First-principles data

| Formula | Symmetry | Method | Remark | Formation energy [eV/atom] | observed |
|---|---|---|---|---|---|
| InZnZr2 | Pmmm | vdW-DF2 | doubtful: it includes the strain energy of another functional's geometry | -0.1 | - |
| ZnPbF6 | R-3 | vdW-DF3-opt2 | doubtful: it includes the strain energy of another functional's geometry | -2.1 | - |
| ErH3O3 | P63/m | r2SCAN meta-GGA | not the ground state | -2.1 | formation enthalpy = -326.8 kcal/mol, or -2.024 eV/atom (298 K) |
| AuGaS2 | Cc | DFT-LDA | doubtful: it includes the strain energy of another functional's geometry | -0.4 | - |